Simulation summary

formula	case	theory	remark	result
amorphous oxide of In and Ga in the atomic ratio 2:1	In atom (bonded to 5 O at 2.07 to 2.25 Å), quenched structure 6, no defects	HSE06 on r2SCAN geometries	such values missed their lab check, which had only other elements; a learned potential made the glass; the sign means little, as η is near 1	¹¹⁵In quadrupolar coupling constant C_Q -184 MHz
fluorinated bixbyite In2O3(111), with 3.4 F per nm²	ligand transfer F* + AlCl(CH3)2 → CH3* + AlFCl(CH3), which hands CH3 to a top In atom (originally bonded to 3 O and 3 F), 1.78 nm² cell	RPBE//r2SCAN+rVV10	r2SCAN+rVV10 missed its lab check on barriers; a higher saddle may lie on the way; the barrier may be largely the molecule's release from another site; the reagent may bind far more strongly at the surface's O	activation energy from the adsorbed state 1.66 eV; highest overall barrier between any state and a later state, with the desorption step counted 1.67 eV
pristine Mo(110)	Co atom (bonded to 5 C, and to Mo of the surface) of intact adsorbed dicobalt hexacarbonyl tert-butylacetylene, θ = 0.65 nm⁻²	r2SCAN ΔSCF on r2SCAN+rVV10 geometries	its lab check passed, but had no case like this; partly dissociated, with a bond stretched by over 18%; its calibration, in a metal, may not carry over; less sure for a transition metal in a compound	E_B(Co 2p3/2) (E_F = 0, calibrated to one experimental line) 779.27 eV
O-doped BP (F-43m, 6.7×10²⁰ cm⁻³, 1.56% of P sites substituted)	non-SOC calculation, ordered array of charge-neutral dopants, undoped r2SCAN cell parameters, dopant point group 3m	r²SCAN	not checked against measurements	doping-induced energy shift of the lowest sublevel of the split minority-spin conduction band minimum -0.074 eV; spectral weight of the lowest level of the split conduction band edge (minority spin) 61 %; ΔE on doping, 2nd-lowest split CBM level (minority spin) 0.127 eV; CBM spectral weight in the second lowest of its split levels (minority spin) 27 %; energy shift with doping of the third-lowest level split from the conduction band edge (minority spin) 0.399 eV; minority-spin spectral weight of the third-lowest level of the split bottom of the conduction band 10 %
α-cristobalite SiO2(101) surface with 4.9 single silanol groups per nm²	Cl atom (in Cl3HOV; bonded to V; one of 2 alike) of the adsorbed product of the step O-H* + VOCl3 → O-VCl3(OH)*, θ = 0.61 nm⁻²	HSE06 ΔSCF on r2SCAN+rVV10 geometries	not checked against measurements; the product may have lower forms	Cl 2p3/2 BE shift (reference: Cl attached to V in VOCl3 vapor) -1.64 eV
hydrogen-terminated silicon (111) with one Si-H bond per top-layer atom	etch step (*Si)GeH2(OH) + H(g) → *Si• + GeH3(OH)(g) (H• breaking the last Ge-Si back bond, from the Ge side), cell area 1.15 nm²	r2SCAN+rVV10	-	Ge-H distance at the transition state (a bond that the reaction forms) 1.99 Å; germanium–silicon separation in the transition state for the bond that breaks 2.42 Å; lower limit for the imaginary reaction-coordinate frequency of the activated complex 365 cm^-1
amorphous InGaZnO4 with a surface OH density of 6.9 nm⁻²	C atom (in C4H12HfN2; bonded to 3 H and N; one of 4 alike) of the adsorbed product of the step O-H* + O-Hf(NMe2)3* → (O)2Hf(NMe2)2* + HNMe2 (earlier: Hf(NMe2)4 binds at O-H and loses NMe2 as HNMe2), θ = 0.86 nm⁻²	r2SCAN ΔSCF on r2SCAN+rVV10 geometries	not checked against measurements; one small patch, and a learned potential made the glass; the surface is metastable, as it has a lower form; the product may have lower forms	C 1s CLS referenced to C bonded to 3 H and N in free Hf(NMe2)4, average of 8 like atoms -0.86 eV; C 1s ΔE_i, initial-state part, relative to C bonded to 3 H and N in gaseous Hf(NMe2)4, averaged over 8 such atoms 0.03 eV; final-state (screening) contribution to the C 1s core-level shift relative to C bonded to 3 H and N in gaseous Hf(NMe2)4, a mean over 8 such atoms -0.89 eV
regular Si-O bonding site near the all-amorphous interface of La2O3 on SiO2	2.7 Å into the amorphous SiO2 from interface 1, total charge 0, reaction: Si-O + NH3 → Si-NH2 + H-O	r2SCAN + transition-state theory with a kT/h prefactor	one path at one site in one model; not checked against measurements	log₁₀ of the forward reaction rate (s⁻¹) including zero-point energy at 125 °C -18.7; log₁₀ of the forward reaction rate (s⁻¹) including zero-point energy at 400 °C -5.5; log10 of the ZPE-corrected reverse rate constant in s⁻¹ at 125 °C -18.5; log10 of the ZPE-corrected reverse rate constant in s⁻¹ at 400 °C -5.5
solution-phase equilibrium [Cu(NO3)(H2O)5]⁺ ⇄ [Cu(NO3)(OH)(H2O)3] + H⁺ + H2O (solvent: water)	ligand, in any protonation state: nitrate	PBE0-D3(BJ)/SMD//B3LYP-D4 with 12 explicit outer waters	the same calculation in ωB97M-V/SMD missed its lab check; the method's mean absolute error on like measurements is 2.2 log units	pK_a at 25 °C 3.6
H-decorated O vacancy near the interface of amorphous HfO2 on amorphous InGaZnO4	6.3 Å deep in a-InGaZnO4, measured from interface 1	HSE	one site in one model; includes a wider rearrangement of the stack; the passivant doesn't stay bonded at the defect; its depth differs with its charge; not checked against measurements	binding energy (positive if bound) relative to interstitial H 5.8 Å into the amorphous InGaZnO4, Fermi level at the CBM of amorphous InGaZnO4 -0.19 eV
the reaction HCl* → Cl* + H* on Si-terminated NbSi2(10-12) precovered with 9.1 Cl per nm²	1.53 nm² cell	rev-vdW-DF2	this method missed its lab check on clean surfaces' barriers; the surface itself rearranges; the layer rearranges into a higher form than its reference, and a lower one may exist; the layer rearranges into a lower form than its reference; the layer has a lower arrangement that the search missed; counts from the reactant's rearranged layer; the search may have missed a lower arrangement of the layer; may include a further rebuilding of the surface	E_TS − E(separately adsorbed products) 1.97 eV
hexagonal BN	Al_B, total magnetic moment 1 μB for q = -1 and 0 μB for q = -2	HISS	one charge is never the lowest (negative U); such barriers missed their lab check, and real ones can be far lower	electron capture barrier E_b (classical, CCD, initial charge state q = -1) 0.10 eV; Marcus activation energy for electron capture by the defect in charge state -1 0.09 eV